DFT results

2×1-reconstructed Ge(001), otherwise H-terminated, reaction SiH2Cl2(g) → SiH2Cl* + Cl* (dissociative adsorption; SiH2Cl goes to the Ge atom and Cl to the Si atom) at the two atoms of one dimer (bare Ge and bare Si), 2.56 nm² slab cell
functional: r²SCAN+rVV10
d(Si-Ge) of the new bond, product: 2.38 Å
d(Cl-Si) of the new bond, product: 2.08 Å